Computed values

Q: What does r2SCAN on r2SCAN+rVV10 geometries give for a surface Pd atom (bonded to 9 Pd, and to O of the adsorbate; level with the adsorbate-free surface's top heavy atom) beside intact adsorbed Mo(CO)6 on clean Pd(111) (coverage 0.95 per nm²) (remark: at best metastable, as a reacted form is lower)?
A: The Bader effective charge of palladium in the ground state is 0.11 e and the Bader atomic charge q(Pd) in the core-hole final state, hole charge counted is 0.27 e.